First-principles data

Task: estimate the r²SCAN result for Pd3NiTi3As4 (Pm, #6).
Answer: shear modulus 52.7 GPa, Young's modulus (Y) 140 GPa, Poisson's coefficient ν 0.33, D_calc 7.68 g/cm3, inverse volume compressibility 138 GPa and universal anisotropy 0.28